First-principles data

Crystal	Symmetry	Functional	Energy of the lowest non-ferromagnetic order relative to the ferromagnetic state [meV per magnetic atom]
Cu2NiMnO6	R3	r²SCAN+U	-25